{"compound": "amorphous gallium zinc oxide with an atomic Ga:Zn ratio of 5:1", "system": "Ga atom (bonded to 4 O; 2.43 Å from the defect) at interstitial H (charge +1; as a hydroxyl; nearest metals Ga at 2.4 Å, Ga at 2.4 Å, Ga at 2.4 Å, Ga at 2.5 Å and Ga at 2.9 Å)", "method": "HSE06 on r²SCAN geometries", "remark": "such values missed their lab check; a learned potential made the glass", "⁷¹Ga quadrupole coupling constant (C_Q) [MHz]": -24.3}
{"compound": "amorphous-phase Ga2O3", "system": "Ga atom (bonded to 5 O at 1.91 to 1.99 Å), quenched, defect-free, sample ID 8", "method": "r²SCAN with semicore states", "remark": "such values missed their lab check; a learned potential made the glass", "⁷¹Ga quadrupole coupling constant (C_Q) [MHz]": 28.3}
{"compound": "amorphous In-Ga-Zn oxide (In:Ga:Zn = 1:4:1)", "system": "Ga atom (bonded to 4 O at 1.83 to 2.01 Å), defect-free, quenched sample 7", "method": "LAK on r²SCAN geometries", "remark": "such values missed their lab check; a learned potential made the glass; the sign means little, as η is near 1", "⁷¹Ga quadrupole coupling constant (C_Q) [MHz]": 25.5}
{"compound": "amorphous In-Ga-Zn-O (In:Ga:Zn = 2:1:3)", "system": "Ga atom (bonded to 4 O at 1.83 to 1.87 Å) (the lower in coupling of 2 such), quenched, defect-free, sample ID 4", "method": "r²SCAN with semicore states", "remark": "such values missed their lab check; a learned potential made the glass", "⁷¹Ga quadrupole coupling constant (C_Q) [MHz]": 5.8}
{"compound": "amorphous gallium zinc oxide with an atomic Ga:Zn ratio of 1:1", "system": "Ga atom (bonded to 4 O; 3.40 Å from the defect) at an O vacancy with one H 2.4 Å away (charge -1; as H on metal; the missing O was bonded to 1 Ga and 2 Zn; the metals nearest to the vacant site are Ga at 1.4 Å, Zn at 1.6 Å, Zn at 1.7 Å, Ga at 3.3 Å and Ga at 3.4 Å)", "method": "HSE06 on r²SCAN geometries", "remark": "such values missed their lab check; a learned potential made the glass; metals trap two of the electrons", "⁷¹Ga quadrupole coupling constant (C_Q) [MHz]": 15.5}
{"compound": "amorphous indium gallium oxide with an atomic In:Ga ratio of 1:5", "system": "Ga atom (bonded to 4 O at 1.83 to 1.86 Å) (the 3rd highest in coupling of 3 such), quenched, defect-free, sample ID 3", "method": "LAK on r²SCAN geometries", "remark": "such values missed their lab check; a learned potential made the glass", "⁷¹Ga quadrupole coupling constant (C_Q) [MHz]": 8.2}
{"compound": "amorphous In-Ga-Zn oxide (In:Ga:Zn = 2:3:1)", "system": "Ga atom (bonded to 5 O; 3.91 Å from the defect) (the lower in coupling of 2 such) at an O vacancy holding two H (charge +2; as one H on metal and a hydroxyl; the missing O was bonded to 1 In and 2 Ga; nearest metals Ga at 1.9 Å, In at 2.1 Å, Ga at 2.5 Å, In at 3.1 Å and Ga at 3.5 Å)", "method": "HSE06 on r²SCAN geometries", "remark": "such values missed their lab check; a learned potential made the glass", "⁷¹Ga quadrupole coupling constant (C_Q) [MHz]": -14.3}
{"compound": "amorphous gallium zinc oxide with an atomic Ga:Zn ratio of 1:2", "system": "Ga atom (neighbours O at 1.86, 1.89, 2.07 and 2.10 Å; H at 1.67 Å; nearest metal Zn at 2.83 Å; 1.67 Å from the defect) at an O vacancy holding one H (charge +1; as H on metal; the missing O was bonded to 1 Ga and 3 Zn; nearest metals Ga at 1.9 Å, Zn at 2.0 Å, Zn at 2.5 Å, Zn at 2.6 Å and Zn at 3.5 Å)", "method": "HSE06 on r²SCAN geometries", "remark": "such values missed their lab check; a learned potential made the glass", "⁷¹Ga quadrupole coupling constant (C_Q) [MHz]": 13.4, "EFG asymmetry parameter η": 0.79}
{"compound": "amorphous In-Ga-Zn-O (In:Ga:Zn = 1:3:2)", "system": "Ga atom (bonded to 5 O; 3.10 Å from the defect) at an O vacancy holding two H (charge 0; as two H on metals; the missing O was bonded to 2 Ga and 2 Zn; nearest metals Zn at 1.9 Å, Ga at 2.0 Å, Ga at 2.1 Å, Zn at 2.4 Å and Zn at 3.4 Å)", "method": "LAK on r²SCAN geometries", "remark": "such values missed their lab check; a learned potential made the glass; the sign means little, as η is near 1", "⁷¹Ga quadrupole coupling constant (C_Q) [MHz]": 15.9}
{"compound": "amorphous gallium zinc oxide with an atomic Ga:Zn ratio of 2:1", "system": "Ga atom (bonded to 4 O at 1.83 to 1.87 Å) (the highest in coupling of 3 such), quenched, defect-free, sample ID 6", "method": "LAK on r²SCAN geometries", "remark": "such values missed their lab check; a learned potential made the glass", "⁷¹Ga quadrupole coupling constant (C_Q) [MHz]": 7.3}
{"compound": "amorphous In-Ga-Zn-O (In:Ga:Zn = 1:2:1)", "system": "Ga atom (bonded to 4 O; to 5 O without the defect; 2.28 Å from the defect) at an O vacancy (charge 0; the missing O was bonded to 2 Ga and 1 Zn; nearest metals Zn at 1.6 Å, Ga at 1.7 Å, Ga at 2.3 Å, Ga at 2.8 Å and Zn at 3.7 Å)", "method": "LAK on r²SCAN geometries", "remark": "such values missed their lab check; a learned potential made the glass", "⁷¹Ga quadrupole coupling constant (C_Q) [MHz]": 22.0}
{"compound": "amorphous In-Ga oxide (In:Ga = 1:2)", "system": "Ga atom (bonded to 4 O at 1.83 to 1.90 Å), defect-free, quenched sample 7", "method": "LAK on r²SCAN geometries", "remark": "such values missed their lab check; a learned potential made the glass", "⁷¹Ga quadrupole coupling constant (C_Q) [MHz]": -23.5}
{"compound": "amorphous In-Ga-Zn oxide (In:Ga:Zn = 2:1:2)", "system": "Ga atom (bonded to 4 O at 1.83 to 1.87 Å), defect-free, quenched sample 7", "method": "LAK on r²SCAN geometries", "remark": "such values missed their lab check; a learned potential made the glass", "⁷¹Ga quadrupole coupling constant (C_Q) [MHz]": -10.2}
{"compound": "amorphous In-Ga-Zn-O (In:Ga:Zn = 1:3:6)", "system": "Ga atom (bonded to 4 O; 3.95 Å from the defect) at interstitial H (charge -1; as H on metal; nearest metals Zn at 1.7 Å, Ga at 1.9 Å, Zn at 2.1 Å, Ga at 2.4 Å and Zn at 2.9 Å)", "method": "LAK on r²SCAN geometries", "remark": "such values missed their lab check; a learned potential made the glass; usually not the lowest form at this charge", "⁷¹Ga quadrupole coupling constant (C_Q) [MHz]": 16.8}
{"compound": "amorphous gallium zinc oxide with an atomic Ga:Zn ratio of 1:5", "system": "Ga atom (bonded to 4 O at 1.81 to 1.87 Å) (the 3rd highest in coupling of 3 such), quenched, defect-free, sample ID 6", "method": "LAK on r²SCAN geometries", "remark": "such values missed their lab check; a learned potential made the glass", "⁷¹Ga quadrupole coupling constant (C_Q) [MHz]": -15.1}
{"compound": "amorphous In-Ga-Zn-O (In:Ga:Zn = 1:1:4)", "system": "Ga atom (bonded to 5 O; 3.89 Å from the defect) at an O vacancy with one H 4.2 Å away (charge -1; as H on metal; the missing O was bonded to 1 In and 3 Zn; the metals nearest to the vacant site are Ga at 1.5 Å, In at 1.8 Å, Zn at 2.5 Å, Zn at 2.6 Å and Zn at 3.3 Å)", "method": "HSE06 on r²SCAN geometries", "remark": "such values missed their lab check; a learned potential made the glass; metals trap two of the electrons, and in HSE06 such forms are almost never as stable as charge +1", "⁷¹Ga quadrupole coupling constant (C_Q) [MHz]": -16.4}
{"compound": "amorphous indium gallium oxide with an atomic In:Ga ratio of 2:1", "system": "Ga atom (bonded to 5 O; 3.19 Å from the defect) at interstitial H (charge -1; as a hydroxyl; nearest metals In at 2.4 Å, In at 2.5 Å, In at 2.5 Å, In at 2.9 Å and Ga at 3.2 Å)", "method": "LAK on r²SCAN geometries", "remark": "such values missed their lab check; a learned potential made the glass; it may ionize in a larger cell; metals trap two of the electrons, and in HSE06 such forms are almost never as stable as charge +1; includes a lasting rearrangement of the glass", "⁷¹Ga quadrupole coupling constant (C_Q) [MHz]": -13.6}
{"compound": "amorphous In-Ga-Zn-O (In:Ga:Zn = 3:2:1)", "system": "Ga atom (bonded to 4 O at 1.83 to 1.93 Å), quenched, defect-free, sample ID 3", "method": "LAK on r²SCAN geometries", "remark": "such values missed their lab check; a learned potential made the glass", "⁷¹Ga quadrupole coupling constant (C_Q) [MHz]": 21.3}